Calculated properties

- barium copper silver arsenide (Ba₂CuAgAs₂) (P-6m2, hexagonal): r2SCAN+rVV10 in-plane electron effective mass m*_ab 0.42 mₑ, electron effective mass along c 0.79 mₑ
- FrAlH4 (I41/amd): r2SCAN meta-GGA in-plane electron effective mass m*_ab 0.51 mₑ, electron effective mass along c 1.3 mₑ
- In3VO7 (Cmcm): r2SCAN meta-GGA electron effective mass along c 0.82 mₑ, electron effective mass along a 1.9 mₑ, m_e*[010] 3.6 mₑ
- Cs3NaRe6(CN)6Se8 (Pmn21): r2SCAN meta-GGA m_e*[010] 2.2 mₑ, electron effective mass along c 7.4 mₑ, electron effective mass along a 12 mₑ
- PdRuBr6 (C2/m): r2SCAN+rVV10 electron effective mass along [101] 1.3 mₑ, electron effective mass along [10−1] 3.2 mₑ, m_e*[010] 24 mₑ
- sodium beryllium antimonide (NaBeSb) (P6₃/mmc, hexagonal): r2SCAN meta-GGA in-plane electron effective mass m*_ab 0.57 mₑ, electron effective mass along c 0.42 mₑ
- As1 K2 Mg2 P1 (P4mm, tetragonal): r2SCAN+rVV10 in-plane electron effective mass m*_ab 0.21 mₑ, electron effective mass along c 0.24 mₑ
- H2 O8 Pb4 S1 (P-1, triclinic): r2SCAN+rVV10 conduction-band effective mass 15° off the ac-plane normal 0.61 mₑ, electron effective mass at 10° from the c axis 0.88 mₑ, electron effective mass at 15° from the a axis 1.7 mₑ